DFT results

compound	symmetry	case	functional	remark	result
ScTi3C4	Cmmm	-3% equibiaxial strain in (010)	GFN1-xTB (tight binding)	-	strain energy E_s 26.75 meV/atom; average in-plane stress (σ_xx + σ_yy)/2 (tensile > 0) -15.38 GPa
silicon dioxide (SiO2)	P6_222	-1% equibiaxial strain in (0001)	DFT-PBEsol	-	strain energy E_s 1.360 meV/atom; average in-plane stress (σ_xx + σ_yy)/2 (tensile > 0) -1.399 GPa
Ge2SiP3	-	two-dimensional (2D) nanosheet, +3% in-plane biaxial strain	DFT-PBE	-	strain energy E_s 16.62 meV/atom; mean in-plane 2D stress (positive = tensile) 2.659 N/m
KIn2CP	P4mm	-2.25% equibiaxial strain in (110), other strain components zero	DFT-r2SCAN	-	strain energy E_s 8.163 meV/atom; average in-plane stress (σ_xx + σ_yy)/2 (tensile > 0) -2.261 GPa
alpha-gallium(III) oxide	-	-2% equibiaxial strain in (0001)	PET-OMat-S (machine-learned potential)	-	strain energy E_s 10.86 meV/atom; average in-plane stress (σ_xx + σ_yy)/2 (tensile > 0) -8.635 GPa
ordered InAl0.5Ga0.5O3	R3	-1% equibiaxial strain in (0001)	PET-MAD-S 1.6 (machine-learned potential)	-	strain energy E_s 3.063 meV/atom; average in-plane stress (σ_xx + σ_yy)/2 (tensile > 0) -4.705 GPa
B1 gadolinium mononitride	-	+1% equibiaxial strain in (110), other strain components zero	PET-OMat-S (machine-learned potential)	-	strain energy E_s 3.330 meV/atom; average in-plane stress (σ_xx + σ_yy)/2 (tensile > 0) 3.358 GPa
ordered Ba0.5Sr0.5TiO3	Amm2	shear strain of +1.2% between the [010] and [001] directions	MACE-MPA-0 (machine-learned potential)	-	strain energy E_s 0.125 meV/atom; τ 0.267 GPa
Fe5Co4Pd	P4/m	-2.4% uniaxial deformation along [110], cell otherwise fixed	PET-OMat-S (machine-learned potential)	-	strain energy E_s 5.215 meV/atom; σ_uniaxial (tensile > 0) -5.879 GPa
GeBrI	-	two-dimensional (2D) nanosheet, +0.5% in-plane biaxial strain	DFT-PBE	-	strain energy E_s 0.257 meV/atom; mean in-plane 2D stress (positive = tensile) 0.155 N/m
ordered W0.25Mo0.75S1.25Se0.75	Cm	-0.75% equibiaxial strain in (100)	GFN1-xTB (tight binding)	doubtful: it relaxed to a cell whose proportions differ from the given one's by over 8%	strain energy E_s 1.202 meV/atom; average in-plane stress (σ_xx + σ_yy)/2 (tensile > 0) -1.417 GPa
ordered ZrS1.5Se0.5	-	two-dimensional (2D) nanosheet, +0.8% in-plane biaxial strain	DFT-r2SCAN	-	strain energy E_s 1.687 meV/atom; mean in-plane 2D stress (positive = tensile) 0.940 N/m